First-principles data

At the PBE0-D3(BJ)//ωB97X-D3(BJ) level, gaseous SiHCl3 (name: trichlorosilane (TCS)) (remark: not checked against measurements) shows an anion vertical detachment energy of 2.73 eV.
According to r²SCAN-D4//ωB97X-D3(BJ), gaseous Ni(MeCp)2 (name: bis(methylcyclopentadienyl)nickel) (remark: not checked against measurements; the double hybrid and the other functionals disagree) has an anion vertical detachment energy of 1.22 eV.
According to ωB97M-V//ωB97X-D3(BJ), gaseous ZrS (name: zirconium monosulfide) (remark: not checked against measurements) has an anion vertical detachment energy of 1.56 eV.
At the PBE0-D3(BJ)//ωB97X-D3(BJ) level, gaseous SiHMe2Cl (name: chlorodimethylsilane) (remark: not checked against measurements; the ion is at best metastable) shows an anion vertical detachment energy of 1.81 eV.